Computed values

At the r2SCAN + SOC level, tetragonal FeBa2O3F in #129 shows a magnetic anisotropy constant of -0.12 MJ/m³ and a magnetic anisotropy energy of -0.086 meV per magnetic atom. At the r2SCAN + SOC level, hexagonal InMnY3S7 in #173 shows a magnetic anisotropy constant of -0.058 MJ/m³ and a magnetic anisotropy energy of -0.095 meV per magnetic atom. According to r2SCAN + SOC, tetragonal Mn5MoTi4 in #123 has a magnetic anisotropy constant of -0.046 MJ/m³ and a magnetic anisotropy energy of -0.013 meV per magnetic atom. According to r2SCAN + SOC, tetragonal Ni3Fe in #139 has a magnetic anisotropy constant of -0.48 MJ/m³ and a magnetic anisotropy energy of -0.032 meV per magnetic atom. Measurements on Ni3Fe (Pm-3m) find a magnetic anisotropy constant of -0.0025 MJ/m³ (K1, atomically ordered). According to r2SCAN + SOC, hexagonal Al2Co3Y in #191 has a magnetic anisotropy constant of -0.32 MJ/m³ and a magnetic anisotropy energy of -0.058 meV per magnetic atom. At the r2SCAN + SOC level, hexagonal Pt5Fe in #189 shows a magnetic anisotropy constant of -4.57 MJ/m³. At the r2SCAN + SOC level, orthorhombic ZnCo5Ti6 in #71 shows a magnetic anisotropy constant of 0.0076 MJ/m³, a magnetic anisotropy energy of 0.0016 meV per magnetic atom, a magnetic anisotropy field of 0.063 T, a magnetic hardness parameter of 0.32 and a bound on the energy product of 12 kJ/m³. At the r2SCAN + SOC level, TaMnSi in Pnma shows a magnetic anisotropy constant of 0.24 MJ/m³, a magnetic anisotropy energy of 0.063 meV per magnetic atom, a magnetic anisotropy field of 1.1 T, a magnetic hardness parameter of 0.95 and a bound on the energy product of 67 kJ/m³. According to r2SCAN + SOC, orthorhombic InZrFe2 in #51 has a magnetic anisotropy constant of 0.16 MJ/m³ and a magnetic anisotropy energy of 0.033 meV per magnetic atom. At the r2SCAN + SOC level, tetragonal AlNi9Mn2 in #123 shows a magnetic anisotropy constant of -0.18 MJ/m³ and a magnetic anisotropy energy of -0.015 meV per magnetic atom. At the r2SCAN + SOC level, hexagonal Mn3CrSc2 in #194 shows a magnetic anisotropy constant of 0.38 MJ/m³ and a magnetic anisotropy energy of 0.062 meV per magnetic atom. At the r2SCAN + SOC level, Ti2CoAg in P4/mmm shows a magnetic anisotropy constant of -0.17 MJ/m³ and a magnetic anisotropy energy of -0.063 meV per magnetic atom. At the r2SCAN + SOC level, tetragonal FeCr3V4 in #123 shows a magnetic anisotropy constant of 0.061 MJ/m³ and a magnetic anisotropy energy of 0.0048 meV per magnetic atom. At the r2SCAN + SOC level, tetragonal PtPdNi2 in #123 shows a magnetic anisotropy constant of -5.17 MJ/m³ and a magnetic anisotropy energy of -0.84 meV per magnetic atom. At the r2SCAN + SOC level, orthorhombic Rh4Ni in #71 shows a magnetic anisotropy constant of 0.24 MJ/m³, a magnetic anisotropy energy of 0.098 meV per magnetic atom, a magnetic anisotropy field of 1.9 T, a magnetic hardness parameter of 1.78 and a bound on the energy product of 19 kJ/m³. According to r2SCAN + SOC, tetragonal Al2RhNiCo2Mn2 in #115 has a magnetic anisotropy constant of -0.078 MJ/m³ and a magnetic anisotropy energy of -0.0095 meV per magnetic atom.